| Compound | Space group | Case | Method | Remark | Result |
|---|---|---|---|---|---|
| 3C-SiC (space group F-43m) doped with 1.8×10²¹ cm⁻³ Bi occupying 3.7% of the C sites | - | regularly spaced neutral dopants, constrained to the pristine r2SCAN cell, no SO coupling | r²SCAN | not checked against measurements | Fermi level above the conduction band edge (undoped host with as many electrons in rigid bands) 0.711 eV; density of states at the Fermi level (undoped host with as many electrons in rigid bands) 4.3e+21 per eV per cm³ |
| amorphous 1:1:2 indium-gallium-zinc oxide | - | O atom (bonded to 3 Zn at 1.88 to 1.91 Å), melt-quench model no. 2, without defects | r2SCAN with semicore states | such values missed their lab check; a learned potential made the glass | quadrupole coupling C_Q of ¹⁷O 4.75 MHz |
| gaseous IrBr2 | - | name: iridium dibromide | ωB97M-V//ωB97X-D3(BJ) | - | Ir 5d share of the orbital emptied by vertical ionization 54 %; Ir 6s share of the orbital emptied by vertical ionization 39 %; Br 4p share of the orbital emptied by vertical ionization 7 %; root-mean-square radius of the orbital emptied by vertical ionization 1.4 Å |
| monoclinic zirconia | P2$_1$/c | $\mathrm{As_{O}}$ center, ground-state configuration in each charge state | HSE | not checked against measurements | relaxation volume (charge +1, Fermi level at the valence band top) 13.2 Å³; relaxation volume (charge +1, Fermi level at the conduction band bottom) 12.6 Å³; slope of the formation energy with tensile biaxial strain in the (001) plane (charge +1, Fermi level at the valence band top) -226 meV/%; slope of the formation energy with tensile strain under uniaxial stress along [100] (charge +1, Fermi level at the valence band top) -133 meV/% |
| ZrB$_2$ (zirconium diboride) | P6/mmm | $\mathrm{Ni_{Zr}}$ center | optB86b-vdW on r2SCAN geometries | not checked against measurements; may not be converged with the cell's size | solution energy (against bulk Ni and bulk Zr) 4.60 eV |
| an adlayer of atomic H on Si-terminated C54-TiSi2(111) | - | 1.36 nm² cell | RPBE//rev-vdW-DF2 | not checked against measurements | mean formation energy per adsorbate (0.7 per nm², against H2(g)) -0.13 eV; mean formation energy per adsorbate (4.4 per nm², against H2(g)) -0.10 eV |
| H/GaN(0001) (adsorbed H outside the reacting site, 1 In atom in the nearest like top-layer site not bonded to it) | - | reaction NH2* + H* → NH3(g) (recombinative desorption) at two neighbouring top atoms (Ga-NH2 and Ga-H), three out of four top-layer atoms carry H, 1.05 nm² simulation cell | r2SCAN+rVV10 | - | zero-point correction to the activation barrier -0.04 eV; zero-point correction to the reaction energy (to the separated products) 0.02 eV |
| cyclo-C(CH$_2$CH$_3$)CH$_2$CH$_2$CH$_2$CH adsorption structure on NiSi(111) with Ni/Si surface termination | - | - | rev-vdW-DF2 | this method missed its lab check on binding energies | harmonic free energy of adsorption at 10 Pa (200 °C) -0.19 eV; harmonic free energy of adsorption at 10 Pa (300 °C) 0.11 eV; harmonic free energy of adsorption at 10 Pa (400 °C) 0.40 eV |
| (La, Al) co-substituted perovskite SrTiO$_3$ (1 La on Sr sites and 1 Al on Ti sites per 4 formula units) | - | (110) film, biaxial strain ε = 0%, minimum-energy configuration among those sampled, P1 | DFT-LDA | not checked against measurements; for one orientation of the dopants | calculated band gap 2.03 eV |
| monoclinic HfO2 | P21/c | interstitial Rh, net spin 1 μB at charge +4 and 0 μB at charge +3 | DD-r2SCAN | an unsure charge correction; such values missed their lab check | vertical emission energy if radiative (electron capture at charge +4) 5.15 eV |
| diamond cubic silicon | - | $\mathrm{Ni_{Si}}$ center, charge -2, spin 1, about C3v symmetry, nucleus: Si with 4 Si at 2.36 to 2.37 Å, 3.8 Å from the atom with the most spin, mean of 6 alike | r2SCAN on HSE06 geometries | the isotropic part lacks core polarization | isotropic ²⁹Si hyperfine coupling a -16.2 MHz; axial ²⁹Si hyperfine coupling b (A∥ = a + 2b) -1.70 MHz |
| the reaction Ti(N(CH3)2)4(g) + 3 Al(CH3)3(g) → Al3Ti(s) + 4 CH3NCH2(g) + 5/2 C2H6(g) + 4 CH4(g) | - | - | ωB97M-V with measured sublimation enthalpies and rev-vdW-DF2's formation energy of the solid | this method missed its lab check | reaction enthalpy at 298 K 0.52 eV |